Simulation summary

## AlN(0001) with 75% of the surface Al atoms bearing NH2 and 25% bearing NH3, reaction N-H* + hexyne → N-(hexyne·H)* (hexyne = 3-hexyne), 1.00 nm² cell
r²SCAN+rVV10 results
remark: this method missed its lab check on barriers; a higher saddle may lie on the way; a lower path may exist; the polar slab has an unscreened field
barrier height measured from the adsorbed state: 1.91 eV
transition-state energy relative to the separated reactants: 1.37 eV

## a-SiO2 slab with 4.1 surface OH per nm², reaction OH* + aniline → NHPh* + H2O, 1.45 nm² cell
HSE06-D3(BJ)//r²SCAN+rVV10 results
remark: r2SCAN+rVV10 missed its lab check on barriers; one patch of a glass that a learned potential made; the slab has a lower form
barrier height measured from the adsorbed state: 1.90 eV
transition-state energy relative to the separated reactants: 0.73 eV

## a-HfO2 slab with 6.7 surface OH per nm², reaction APTES → C9H22NO3Si* + H* (by N-H scission; APTES = (3-aminopropyl)triethoxysilane), 1.19 nm² cell
rev-vdW-DF2//r²SCAN+rVV10 results
remark: r2SCAN+rVV10 missed its lab check on barriers; a higher saddle may lie on the way; an unconfirmed saddle; one patch of a glass that a learned potential made
barrier height measured from the adsorbed state: 1.19 eV
transition-state energy relative to the separated reactants: -0.60 eV

## Si0.5Ge0.5(100)-(2×1), with one H on each dimer atom, etch step (*Si)SiF3 + HF(g) + H2O(g) → *SiH + H2O(g) + SiF4(g) (HF breaking the last Si-Si back bond, with H2O as the proton's relay; once the site has reacted with 2 HF), at a site where one Si atom starts bonded to F at 1.58, F at 1.59, F at 1.59, Si at 2.33 Å, 1.22 nm² cell
HSE06-D3(BJ)//r²SCAN+rVV10 results
remark: r2SCAN+rVV10 missed its lab check on barriers; one random arrangement of the alloy
barrier height measured from the adsorbed state: 1.27 eV
transition-state energy relative to the separated reactants: 0.56 eV
reverse activation energy from the adsorbed products: 2.40 eV

## otherwise chlorine-terminated Si(001)-2×1 surface, reaction In(CH3)3(g) → In(CH3)2* + CH3* (dissociative adsorption) at the two atoms of one dimer (bare Si and bare Si), 2.36 nm² cell
r²SCAN+rVV10 results
remark: this method missed its lab check on barriers; no saddle was found
activation barrier (from the start of the path): 0.00 eV

## Ge(100)-(2×1), with one Cl on each dimer atom, etch step (*Ge)GeCl3 + H(g) → *Ge• + GeHCl3(g) (H• breaking the last Ge-Ge back bond; once the site has reacted with 2 Cl2), 1.28 nm² cell
rev-vdW-DF2//r²SCAN+rVV10 results
remark: r2SCAN+rVV10 missed its lab check on barriers; includes the strain of a crowded layer; semilocal DFT tends to lower or remove radicals' barriers
barrier height measured from the adsorbed state: 0.16 eV
transition-state energy relative to the separated reactants: 0.10 eV
reverse activation energy from the adsorbed products: 3.27 eV
max_(i<j) (Ej − Ei) along the reaction path, including desorption: 0.31 eV

## OH-terminated a-MoO3 (4.1 OH/nm²) as a model for molybdenum native oxide, reaction O-H* + Si(nPr)(OMe)3 → O-Si(nPr)(OMe)2* + MeOH (Si(nPr)(OMe)3 = trimethoxy(propyl)silane), 1.46 nm² cell
optB88-vdW//r²SCAN+rVV10 results
remark: r2SCAN+rVV10 missed its lab check on barriers; a lower path may exist; one patch of a glass that a learned potential made
barrier height measured from the adsorbed state: 0.91 eV
transition-state energy relative to the separated reactants: -0.30 eV

## amorphous Si3N4 with 4.3 NH2 and 4.3 NH per nm², reaction [C7H5O2]* + MoCl5 → Cl* + [C7H5O2]MoCl4 at a full inhibitor layer of benzoic acid (bound by PhCOOH + NH2* → C7H5O2* + NH3; 4.3 per nm²), less one molecule per cell,, 1.16 nm² cell
HSE06-D3(BJ)//r²SCAN+rVV10 results
remark: not checked against measurements; its edge-sharing tetrahedra may be unusually reactive; its electronic state is in doubt; one patch of a glass that a learned potential made; the slab has a lower form
barrier height measured from the adsorbed state: 2.17 eV

## otherwise hydrogen-terminated 4H-SiC(0001) surface with steps one bilayer high, reaction C2H4(g) → C2H4* (addition to dangling bonds; one C atom bonds to the bare site) at a bare C atom at a step's edge, a neighbouring C bears H, 2.62 nm² cell
rev-vdW-DF2//r²SCAN+rVV10 results
remark: r2SCAN+rVV10 missed its lab check on barriers
ΔE‡ (from the adsorbed state): 0.33 eV
transition-state energy relative to the separated reactants: 0.09 eV
ΔE‡_rev: 0.50 eV
overall barrier height, largest energy difference between any state and a later, higher one: 0.33 eV

## clean tungsten (110) surface, reaction Hf(NEtMe)4 → C12H31HfN4* + H* (by C-H scission; Hf(NEtMe)4 = tetrakis(ethylmethylamido)hafnium), 1.13 nm² cell
optB88-vdW//r²SCAN+rVV10 results
remark: r2SCAN+rVV10 missed its lab check on barriers; crowded by its periodic images
barrier height measured from the adsorbed state: 0.48 eV
transition-state energy relative to the separated reactants: -2.72 eV

## Al-substituted GaN(0001) (one Al at the closest equivalent top-layer position with no bond to the reaction site, surface otherwise H-covered), reaction CH3* + H* → CH4(g) (recombinative desorption) at two neighbouring top atoms (Ga-CH3 and Ga-H), H on three top atoms in four, 1.05 nm² cell
rev-vdW-DF2//r²SCAN+rVV10 results
remark: r2SCAN+rVV10 missed its lab check on barriers
activation energy: 2.31 eV
reverse activation energy from the adsorbed products: 0.59 eV

## InN(0001) with co-adsorbed H on surrounding sites, reaction NH2* + H* → NH* + H2(g) (elimination from an adsorbed fragment; the group's H leaves with the other site's H) at two neighbouring top atoms (In-NH2 and In-H), H on three top atoms in four, 1.30 nm² cell
HSE06-D3(BJ)//r²SCAN+rVV10 results
remark: not checked against measurements; the surface rearranged as it relaxed
activation energy: 1.91 eV
reverse activation energy from the adsorbed products: 0.63 eV